First-principles data

| Crystal | Case | Functional | Remark | Adsorbed-product state energy with respect to the isolated reactants [eV] | net reaction energy with reactants and products at infinite separation [eV] |
|---|---|---|---|---|---|
| amorphous HfO2 with 6.7 OH per nm² | reaction O-H* + Hf(NMe2)4 → O-Hf(NMe2)3* + HNMe2 (Hf(NMe2)4 = tetrakis(dimethylamido)hafnium) at a full inhibitor layer of FC6H4NH2 (bound by FC6H4NH2 + OH* → C6H5NF* + H2O; 3.3 per nm²), 1.19 nm² cell | ωB97M-V//r2SCAN+rVV10 | not checked against measurements; a surface atom is drawn up, over an unknown barrier; one patch of a glass that a learned potential made; the inhibitors move aside, over an unknown barrier | -0.98 | -0.68 |